Calculated properties

When InTaO₄ (space group No. 30) is calculated with HSE06, the unit cell dimension a is 5.236 angstrom, the lattice parameter b is 4.797 angstrom and the lattice constant c is 5.767 angstrom.
We ran HSE12s on a neutral C_N center (site 2 of 2) in Nb₈CN₃ (space group No. 164) (48-atom host supercell) and found that its density of states within about 0.4 eV of the Fermi energy is 0.360 states/eV per atom.
When a neutral V_Hf center (15-fold site) in Hf₅IrNi₂ (space group No. 69) (32 atoms per supercell, pure elements as reference) is calculated with r2SCAN, the formation enthalpy is 2.74 eV.
We ran r²SCAN+SOC on Y₃PtPd₂Sn₃(101̄0) (space group No. 189) (6.4 Å thick layer) (remark: doubtful: it includes the strain energy of another functional's geometry) and found that its surface energy is 1.34 J m⁻².